Formula  Case  Theory  Remark  Result
the reaction HCOOH* → COOH* + H* on Mo(110) precovered with 1.1 PhMe per nm²  1.75 nm² cell  harmonic transition-state theory on optB88-vdW//rev-vdW-DF2  the same calculation in rev-vdW-DF2 missed its lab check on clean surfaces' barriers; the barrier may be too high, as the path starts above the reactants' lowest state  log10 of the forward rate constant in s⁻¹ (200 °C) 10.1; log10 of the forward rate constant in s⁻¹ (300 °C) 10.7; log10 of the forward rate constant in s⁻¹ (400 °C) 11.2; log10 of the backward rate constant in s⁻¹ (300 °C, per site at unit coverages) 5.4
Rh–ring bond cleavage in Rh(cyclo[CCHCHCHCH])(CH2CHCHCH2)* on Rh(111) to give adsorbed Rh(CH2CHCHCH2) and adsorbed cyclo[CCHCHCHCH]  -  harmonic transition-state theory on r2SCAN+rVV10//rev-vdW-DF2  the same calculation in rev-vdW-DF2 missed its lab check on barriers; an adsorbate's ring lies on the surface, and has nearly left its metal; the slab's lower magnetic state isn't used  log10 of the forward rate constant in s⁻¹ (200 °C) 2.8; log10 of the forward rate constant in s⁻¹ (300 °C) 4.5; log10 of the forward rate constant in s⁻¹ (400 °C) 5.7
splitting of Co(CH2CCH2)(CO)2* into co-products Co(CH2CCH2)(CO)* and CO* on the (0001) face of cobalt  -  harmonic transition-state theory on optB88-vdW//rev-vdW-DF2  the same calculation in rev-vdW-DF2 missed its lab check on barriers; the saddle has no imaginary mode on a rigid slab; an earlier saddle may be higher  log10 of the forward rate constant in s⁻¹ (200 °C) 12.8; log10 of the forward rate constant in s⁻¹ (300 °C) 12.8; log10 of the forward rate constant in s⁻¹ (400 °C) 12.9; log10 of the backward rate constant in s⁻¹ (300 °C, per site at unit coverages) 10.0
reaction of adsorbed RuCl2(CO)3 with adsorbed H to give adsorbed RuCl(CO)3 and adsorbed HCl on Ru(0001) pre-covered with 9.8 H atoms per nm²  in-plane cell area 1.02 nm²  harmonic transition-state theory on rev-vdW-DF2  this method missed its lab check on clean surfaces' barriers; the barrier may be too high, as the path starts above the reactants' lowest state; the barrier may be too low, as DFT didn't follow the whole path; DFT didn't follow the whole path; may be too fast, as any rise to the separated fragments isn't counted  log10 of the forward rate constant in s⁻¹ (200 °C, per site at unit coverages) -2.2; log10 of the forward rate constant in s⁻¹ (300 °C, per site at unit coverages) 0.5; log10 of the forward rate constant in s⁻¹ (400 °C, per site at unit coverages) 2.4
cyclo[C(CH3)(SiI)CHCHCHCH]* → (MeCp)* + SiI* on the Sc/Si-terminated ScSi(010) surface (c < a < b setting)  -  harmonic transition-state theory on rev-vdW-DF2  this method missed its lab check on barriers; the path may rise further; the barrier may be far too high, as the path may not begin at the reactant's lowest pose; only an estimate, as no saddle converged; further bonds break past the saddle  log10 of the forward rate constant in s⁻¹ (200 °C) 4.0; log10 of the forward rate constant in s⁻¹ (300 °C) 5.6; log10 of the forward rate constant in s⁻¹ (400 °C) 6.7; log10 of the backward rate constant in s⁻¹ (300 °C, per site at unit coverages) -21.2
Ta(CH3)* → Ta(CH2)* + H* on the N-terminated ε-TaN(10-11) surface  -  harmonic transition-state theory on r2SCAN+rVV10//rev-vdW-DF2  the same calculation in rev-vdW-DF2 missed its lab check on barriers  log10 of the forward rate constant in s⁻¹ (200 °C) 7.2; log10 of the forward rate constant in s⁻¹ (300 °C) 7.9; log10 of the forward rate constant in s⁻¹ (400 °C) 8.4; log10 of the backward rate constant in s⁻¹ (300 °C, per site at unit coverages) 3.6
the reaction C2H6* → 2 CH3* on Al-terminated D023-ZrAl3(110)  -  harmonic transition-state theory on RPBE//rev-vdW-DF2  -  log10 of the forward rate constant in s⁻¹ (200 °C) -17.1; log10 of the forward rate constant in s⁻¹ (300 °C) -12.1; log10 of the forward rate constant in s⁻¹ (400 °C) -8.5; log10 of the backward rate constant in s⁻¹ (300 °C, per site at unit coverages) -11.5; log10 of the reaction probability per collision from the gas (300 °C) -26.6
the reaction Ru(C2H5)Cl3* → Ru(C2H4)Cl3* + H* on Al/Ru-terminated RuAl(110)  -  harmonic transition-state theory on rev-vdW-DF2  this method missed its lab check on barriers  log10 of the forward rate constant in s⁻¹ (200 °C) 8.1; log10 of the forward rate constant in s⁻¹ (300 °C) 8.9; log10 of the forward rate constant in s⁻¹ (400 °C) 9.5; log10 of the backward rate constant in s⁻¹ (300 °C, per site at unit coverages) 6.2
reaction C2H4* → 2 CH2* on Al/Cu-terminated θ-CuAl2(101)  -  harmonic transition-state theory on rev-vdW-DF2  this method missed its lab check on barriers; the saddle has no imaginary mode on a rigid slab  log10 of the forward rate constant in s⁻¹ (200 °C) 4.0; log10 of the forward rate constant in s⁻¹ (300 °C) 5.6; log10 of the forward rate constant in s⁻¹ (400 °C) 6.7; log10 of the backward rate constant in s⁻¹ (300 °C, per site at unit coverages) 7.8; log10 of the reaction probability per collision from the gas (300 °C) -6.6
the reaction Ir(C2H4)2(acac)* → Ir(C2H4)(acac)* + C2H4* on Ir(111) precovered with 5.0 C2H5 per nm²  1.61 nm² cell, acac: acetylacetonate  harmonic transition-state theory on rev-vdW-DF2  this method missed its lab check on clean surfaces' barriers; DFT didn't follow the whole path; may be too fast, as any rise to the separated fragments isn't counted  log10 of the forward rate constant in s⁻¹ (200 °C) -6.5; log10 of the forward rate constant in s⁻¹ (300 °C) -3.0; log10 of the forward rate constant in s⁻¹ (400 °C) -0.4
reaction SiH2I2* → SiHI2* + H* on Si-terminated CoSi2(111) precovered with 2.7 Me-amd per nm²  1.49 nm² cell, Me-amd: N,N'-dimethylacetamidinate  harmonic transition-state theory on r2SCAN+rVV10//rev-vdW-DF2  the same calculation in rev-vdW-DF2 missed its lab check on clean surfaces' barriers; the layer has a lower arrangement that the search missed; the barrier may be too low, as DFT didn't follow the whole path  log10 of the forward rate constant in s⁻¹ (200 °C) 8.0; log10 of the forward rate constant in s⁻¹ (300 °C) 8.7; log10 of the forward rate constant in s⁻¹ (400 °C) 9.3; log10 of the reaction probability per collision from the gas (300 °C, if the layer doesn't block it) -1.8
decomposition of surface-bound Pt(CH2CHCH2)2 to surface-bound Pt(CH2CHCH2)(CH2CHCH) and hydrogen adatom on Pt(111)  -  harmonic transition-state theory on rev-vdW-DF2  this method missed its lab check on barriers  log10 of the forward rate constant in s⁻¹ (200 °C) 5.4; log10 of the forward rate constant in s⁻¹ (300 °C) 6.8; log10 of the forward rate constant in s⁻¹ (400 °C) 7.8; log10 of the backward rate constant in s⁻¹ (300 °C, per site at unit coverages) 5.0; log10 of the reaction probability per collision from the gas (300 °C) 0.0
IrCl(CO)3(ads) → Ir(CO)3(ads) + Cl(ads) on Si-terminated IrSi(011), axes b < a < c, at an I precoverage of 7.6 nm⁻²  in-plane cell area 1.57 nm²  harmonic transition-state theory on RPBE//rev-vdW-DF2  the saddle has no imaginary mode on a rigid slab; the layer rearranges into a higher form than its reference, and a lower one may exist; may be too fast, as any rise to the separated fragments isn't counted; the reactant is unbound in this method, so this means little  log10 of the forward rate constant in s⁻¹ (200 °C) -27.5; log10 of the forward rate constant in s⁻¹ (300 °C) -20.9; log10 of the forward rate constant in s⁻¹ (400 °C) -16.3
surface reaction Si3H8* → SiH3SiH2SiH2* + H* on the Si-terminated MnP-type RhSi(011) surface (axes b < a < c)  -  harmonic transition-state theory on rev-vdW-DF2  this method missed its lab check on barriers; it probably has a faster way to split  log10 of the forward rate constant in s⁻¹ (200 °C) 12.9; log10 of the forward rate constant in s⁻¹ (300 °C) 12.9; log10 of the forward rate constant in s⁻¹ (400 °C) 12.9; log10 of the backward rate constant in s⁻¹ (300 °C, per site at unit coverages) 3.1
surface decomposition of CH3CH2CH3* to CH3CHCH3* + H* on the Al termination of NiAl(100)  -  harmonic transition-state theory on r2SCAN+rVV10//rev-vdW-DF2  the same calculation in rev-vdW-DF2 missed its lab check on barriers  log10 of the forward rate constant in s⁻¹ (200 °C) 3.7; log10 of the forward rate constant in s⁻¹ (300 °C) 5.1; log10 of the forward rate constant in s⁻¹ (400 °C) 6.1; log10 of the backward rate constant in s⁻¹ (300 °C, per site at unit coverages) -0.1; log10 of the reaction probability per collision from the gas (300 °C) -7.5
the reaction SiHF2* → SiF2* + H* on Si/Ti-terminated Ti5Si3(0001)  -  harmonic transition-state theory on RPBE//rev-vdW-DF2  the program warned about an electronic state  log10 of the forward rate constant in s⁻¹ (200 °C) 6.7; log10 of the forward rate constant in s⁻¹ (300 °C) 7.8; log10 of the forward rate constant in s⁻¹ (400 °C) 8.6; log10 of the backward rate constant in s⁻¹ (300 °C, per site at unit coverages) 2.7